Computed values

TiSSe, 2D sheet / revPBE / density of states within about 0.2 eV of the Fermi energy 0.188 states/eV per atom
indium iron gallium oxide (InFe2GaO6) [P-3m1, no. 164], biaxially strained by +0.75% in the (10-10) plane / PBE (remark: doubtful) / density of states within about 0.2 eV of the Fermi energy 0.593 states/eV per atom / degree of spin polarisation around E_F 23.51 %
AlBAs2 [P-6m2, no. 187] / PBE+D3(BJ) (remark: doubtful) / density of states within about 0.2 eV of the Fermi energy 0.058 states/eV per atom
scandium germanide (ScGe) [Cmcm, no. 63], (100) biaxial strain, ε_∥ = +1%, ε_⊥ = 0 / BLYP / density of states within about 0.2 eV of the Fermi energy 0.538 states/eV per atom / Fermi velocity averaged over the Fermi surface 4.072 10⁵ m/s